## hydroxylated anatase TiO2(001) at a terminal OH coverage of 4.7 nm⁻², surface Ti atom (bonded to 4 O, and to O of the adsorbate; 1.5 Å below the adsorbate-free surface's top heavy atom) beside the adsorbed product of the step OH* + EtOH → OEt* + H2O, adsorption density 0.78 nm⁻²
PBEsol ΔSCF on r2SCAN+rVV10 geometries results
remark: the real surface's full reconstruction is left out; the product may have lower forms; less sure for a transition metal in a compound
core-level Ti 2p3/2 binding-energy shift (relative to the substrate's own line): -0.28 eV

## pristine TiN (100) facet, surface Ti atom (bonded to 5 N, and to F of the adsorbate; 0.1 Å below the adsorbate-free surface's top heavy atom; one of 2 alike) beside intact adsorbed CH2F2, adsorption density 0.86 nm⁻²
PBEsol ΔSCF on r2SCAN+rVV10 geometries results
remark: its lab check passed, but had no case like this
core-level Ti 2p3/2 binding-energy shift (relative to the substrate's own line): 0.06 eV

## hydroxylated h-La2O3(0001) with 10.0 OH nm⁻², Ti atom (in C4H13N2OTi; bonded to O and 2 N, and to 2 O of the surface) of the adsorbed product of the step O-Ti(NMe2)3* + H2O → O-Ti(NMe2)2(OH)* + HNMe2 (earlier: Ti(NMe2)4 binds at O-H and loses NMe2 as HNMe2), adsorption density 0.83 nm⁻²
PBEsol ΔSCF on r2SCAN+rVV10 geometries results
remark: not checked against measurements; one of several forms of this termination; the surface is metastable, as it has a lower form; the product may have lower forms; a little less sure, as it converged slowly; less sure for a transition metal in a compound
core-level Ti 2p3/2 binding-energy shift (relative to Ti bonded to 4 N in gaseous Ti(NMe2)4): -0.73 eV

## bare (0001) face of beta-Si3N4, Ti atom (bonded to 4 O, and to N of the surface) of intact adsorbed Ti(OiPr)4, adsorption density 0.67 nm⁻²
PBEsol ΔSCF on r2SCAN+rVV10 geometries results
remark: not checked against measurements; the surface is metastable, as it has a lower form; less sure, as electrons probably drifted into a level that the hole pulls down; less sure for a transition metal in a compound
core-level Ti 2p3/2 binding-energy shift (relative to Ti bonded to 4 O in gaseous Ti(OiPr)4): 0.79 eV

## bare, unpassivated (001) surface of the C54 polymorph of TiSi2, Ti atom (in C6H18N3Ti; bonded to 3 N and H, and to 2 Si of the surface) of reacted TiCp(NMe2)3 (split into C6H18N3Ti (on Si and Ti) and C5H5 (on Ti)), adsorption density 0.64 nm⁻²
RPBE ΔSCF on r2SCAN+rVV10 geometries results
remark: its lab check passed, but had no case like this; the thin slab distorts; the surface is metastable, as it has a lower form; other products may be lower; less sure for a transition metal in a compound
core-level Ti 2p3/2 binding-energy shift (relative to the substrate's own line): 1.06 eV

## pristine Mo(110), Ti atom (in Br4Ti; bonded to 4 Br, and to 4 Mo of the surface) of reacted TiBr4 (split into Br2Ti (on Mo) and 2 × Br (on Mo)), adsorption density 0.89 nm⁻²
PBEsol ΔSCF on r2SCAN+rVV10 geometries results
remark: not checked against measurements; other products may be lower; less sure for a transition metal in a compound
core-level Ti 2p3/2 binding-energy shift (relative to Ti bonded to 4 Br in gaseous TiBr4, after adding the adsorbate-free surface's work function): -4.84 eV

## pristine Co(0001), Ti atom (in Cl2Ti; bonded to 2 Cl, and to 4 Co of the surface) of the adsorbed product of the step TiCl3* → TiCl2* + Cl* (earlier: TiCl4 dissociates at its bond to Cl), adsorption density 1.19 nm⁻²
RPBE ΔSCF on r2SCAN+rVV10 geometries results
remark: not checked against measurements; the product may have lower forms; about the mean of a spin-split line; less sure for a transition metal in a compound
core-level Ti 2p3/2 binding-energy shift (relative to Ti bonded to 4 Cl in gaseous TiCl4, after adding the adsorbate-free surface's work function): -5.61 eV